DFT results

## orthorhombic LaGaAl in Pnma
DFT (r2SCAN) results
abs(C_Q) for Ga: 23.2 MHz
maximum gallium nuclear quadrupole resonance (NQR) frequency: 11.7 MHz
EFG V_zz (Al): 1.51 ×10²¹ V/m²
η_Q(Al): 0.50
abs(C_Q) for Al: 5.36 MHz
maximum aluminum nuclear quadrupole resonance (NQR) frequency: 1.54 MHz

## Pt3AlB in R-3c
DFT (r2SCAN) results
abs(C_Q) for B: 1.18 MHz
maximum boron nuclear quadrupole resonance (NQR) frequency: 0.588 MHz

## rhombohedral ScHf₂Zr₄ in R3̄m
DFT (r2SCAN) results
abs(C_Q) for Hf: 1020 MHz
maximum hafnium nuclear quadrupole resonance (NQR) frequency: 218 MHz

## triclinic RbUH₂Br₈ in P1̄
r²SCAN+rVV10 results
abs(C_Q) for H: 0.123 MHz
maximum hydrogen nuclear quadrupole resonance (NQR) frequency: 0.093 MHz

## triclinic C₈H₆N₄OS in P1̄
r²SCAN+rVV10 results
abs(C_Q) for S: 30.4 MHz
maximum sulfur nuclear quadrupole resonance (NQR) frequency: 15.3 MHz

## BaNiPuSe3 in Cmcm
r²SCAN+rVV10 results
abs(C_Q) for Ni: 10.1 MHz
maximum nickel nuclear quadrupole resonance (NQR) frequency: 5.56 MHz

## tetragonal CaCoSn₃ in I4mm
DFT (r2SCAN) results
abs(C_Q) for Co: 11.0 MHz
maximum cobalt nuclear quadrupole resonance (NQR) frequency: 2.37 MHz

## cubic Mg₄Rh₇Ge₆ in Im3̄m
DFT (r2SCAN) results
abs(C_Q) for Ge: 10.3 MHz
maximum germanium nuclear quadrupole resonance (NQR) frequency: 1.72 MHz

## monoclinic K₃LaSc₂Te₆ in C2/m
r²SCAN+rVV10 results
abs(C_Q) for Sc: 0.607 MHz
maximum scandium nuclear quadrupole resonance (NQR) frequency: 0.122 MHz

## tetragonal La₂ScZnO in P4/mmm
DFT (r2SCAN) results
abs(C_Q) for Sc: 52.0 MHz
maximum scandium nuclear quadrupole resonance (NQR) frequency: 11.1 MHz
EFG V_zz (Zn): 1.99 ×10²¹ V/m²
η_Q(Zn): 0.00
abs(C_Q) for Zn: 5.87 MHz
maximum zinc nuclear quadrupole resonance (NQR) frequency: 1.76 MHz

## monoclinic LaRuGa₂ in P2₁/m
DFT (r2SCAN) results
abs(C_Q) for Ru: 154 MHz
maximum ruthenium nuclear quadrupole resonance (NQR) frequency: 45.8 MHz
EFG V_zz (Ga): -5.30 ×10²¹ V/m²
η_Q(Ga): 0.71
abs(C_Q) for Ga: 21.9 MHz
maximum gallium nuclear quadrupole resonance (NQR) frequency: 11.8 MHz

## tetragonal BaCa₂Zn in I4/mmm
DFT (r2SCAN) results
abs(C_Q) for Zn: 1.57 MHz
maximum zinc nuclear quadrupole resonance (NQR) frequency: 0.472 MHz

## monoclinic Na₂Cu₂HfSe₄ in C2/m
DFT (r2SCAN) results
abs(C_Q) for Cu: 7.93 MHz
maximum copper nuclear quadrupole resonance (NQR) frequency: 4.09 MHz
EFG V_zz (Hf): -8.48 ×10²¹ V/m²
η_Q(Hf): 0.56
abs(C_Q) for Hf: 691 MHz
maximum hafnium nuclear quadrupole resonance (NQR) frequency: 143 MHz

## tetragonal Th₂SbN₂ in I4/mmm
DFT (r2SCAN) results
abs(C_Q) for Sb: 476 MHz
maximum antimony nuclear quadrupole resonance (NQR) frequency: 143 MHz
EFG V_zz (N): 0.51 ×10²¹ V/m²
η_Q(N): 0.00
abs(C_Q) for N: 0.250 MHz
maximum nitrogen nuclear quadrupole resonance (NQR) frequency: 0.187 MHz

## triclinic C₉H₁₂N₆OS in P1̄
r²SCAN+rVV10 results
abs(C_Q) for S: 38.6 MHz
maximum sulfur nuclear quadrupole resonance (NQR) frequency: 21.1 MHz

## trigonal Ca₃Pd₉B₂Bi in P3̄m1
DFT (r2SCAN) results
abs(C_Q) for Bi: 119 MHz
maximum bismuth nuclear quadrupole resonance (NQR) frequency: 19.9 MHz

## monoclinic Cu₂Au₆Ge in C2/m
DFT (r2SCAN) results
abs(C_Q) for Ge: 13.9 MHz
maximum germanium nuclear quadrupole resonance (NQR) frequency: 2.21 MHz

## hexagonal Hf₆PdGe₂ in P6̄2m
DFT (r2SCAN) results
abs(C_Q) for Ge: 20.2 MHz
maximum germanium nuclear quadrupole resonance (NQR) frequency: 3.37 MHz

## orthorhombic indium(II) sulfide in Pnnm
DFT (r2SCAN) results
abs(C_Q) for S: 10.7 MHz
maximum sulfur nuclear quadrupole resonance (NQR) frequency: 5.52 MHz

## trigonal AgCdGaF₆ in P3̄1c
DFT (r2SCAN) results
abs(C_Q) for Ga: 4.91 MHz
maximum gallium nuclear quadrupole resonance (NQR) frequency: 2.45 MHz
EFG V_zz (F): -7.73 ×10²¹ V/m²
η_Q(F): 0.95

## tetragonal LaNiAgSn₂ in P4/nmm
DFT (r2SCAN) results
abs(C_Q) for Ni: 5.57 MHz
maximum nickel nuclear quadrupole resonance (NQR) frequency: 2.79 MHz
EFG V_zz (Ag): -3.74 ×10²¹ V/m²
η_Q(Ag): 0.00

## monoclinic Cr₂NiIr₂ in C2/m
DFT (r2SCAN) results
abs(C_Q) for Ni: 6.49 MHz
maximum nickel nuclear quadrupole resonance (NQR) frequency: 3.34 MHz

## RuNbO4 in I41md
DFT (r2SCAN) results
abs(C_Q) for Nb: 58.6 MHz
maximum niobium nuclear quadrupole resonance (NQR) frequency: 9.69 MHz

## monoclinic K₂NiIO₆ in C2/m
DFT (r2SCAN) results
abs(C_Q) for Ni: 25.2 MHz
maximum nickel nuclear quadrupole resonance (NQR) frequency: 12.8 MHz
EFG V_zz (I): -10.3 ×10²¹ V/m²
η_Q(I): 0.04
abs(C_Q) for I: 172 MHz
maximum iodine nuclear quadrupole resonance (NQR) frequency: 51.4 MHz

## tetragonal TiVRh₆ in P4/mmm
DFT (r2SCAN) results
abs(C_Q) for V: 0.063 MHz
maximum vanadium nuclear quadrupole resonance (NQR) frequency: 0.013 MHz

## cubic Ba₂PuTcO₆ in Fm3̄m
r²SCAN+U results
abs(C_Q) for Tc: 3.98 MHz
maximum technetium nuclear quadrupole resonance (NQR) frequency: 0.650 MHz
EFG V_zz (O): 3.82 ×10²¹ V/m²
η_Q(O): 0.09
abs(C_Q) for O: 2.36 MHz
maximum oxygen nuclear quadrupole resonance (NQR) frequency: 0.708 MHz

## orthorhombic Ba₂CaPt in Pnna
DFT (r2SCAN) results
abs(C_Q) for Ca: 3.52 MHz
maximum calcium nuclear quadrupole resonance (NQR) frequency: 0.753 MHz

## hexagonal Ac₃MgAlS₇ in P6₃
DFT (r2SCAN) results
abs(C_Q) for Al: 1.90 MHz
maximum aluminum nuclear quadrupole resonance (NQR) frequency: 0.569 MHz
EFG V_zz (Ac): 25.8 ×10²¹ V/m²
η_Q(Ac): 0.61

## orthorhombic Sc₂ZnAs in Amm2
DFT (r2SCAN) results
abs(C_Q) for As: 39.4 MHz
maximum arsenic nuclear quadrupole resonance (NQR) frequency: 21.5 MHz

## orthorhombic perovskite potassium calcium trifluoride
DFT (r2SCAN) results
abs(C_Q) for Ca: 0.393 MHz
maximum calcium nuclear quadrupole resonance (NQR) frequency: 0.081 MHz

## trigonal BiInTeO₆ in P3̄1c
DFT (r2SCAN) results
abs(C_Q) for O: 6.54 MHz
maximum oxygen nuclear quadrupole resonance (NQR) frequency: 1.76 MHz

## orthorhombic NbCoPt₂ in Pmmn
DFT (r2SCAN) results
abs(C_Q) for Co: 8.77 MHz
maximum cobalt nuclear quadrupole resonance (NQR) frequency: 1.81 MHz